HfGa2O5 in Cmcm, no. 63 | r2SCAN meta-GGA | bulk modulus B 170 GPa
SnZnY in P6_3/mmc, no. 194 | r2SCAN meta-GGA | G 49 GPa | Young's modulus 120 GPa
Ni5S8 in F-43m, no. 216 | r²SCAN+rVV10 | theoretical density 4.49 g/cm3 | decomposition energy (negative if stable) 65 meV/atom | cohesive energy per atom 4.20 eV per atom | density of states at the Fermi level 0.41 per eV per atom
Ga3ZnTi2(131) slab in Cmmm, no. 65 | r2SCAN meta-GGA | surface energy 1.46 J/m²